| crystal | system | theory | remark | defect transition level (0/-1) above E_V of Si0.75Ge0.25 [eV] |
|---|---|---|---|---|
| As on Si's site near the interface of SiO2 on Si0.75Ge0.25(001) strained to Si | 1.2 Å into the amorphous SiO2 from interface 1, at a site bonded to 4 O | r2SCAN meta-GGA | one site in one model; includes a wider rearrangement of the stack; the defect moves or rebonds away from this site; the same calculation in HSE06 missed its lab check | 0.18 |